crystal & symmetry & system & method & result \\
\hline
RuPS & P2$_1$/c & - & HSE06 hybrid DFT & mean bond length at the S site for 4-fold coordination 2.279 Å \\
Cu4Ge2TeSSe4 & Cm & 2 + 2 superlattice & r2SCAN meta-GGA & mean bond length at the S site for 4-fold coordination 2.342 Å; mean bond length at the Te site for 4-fold coordination 2.579 Å \\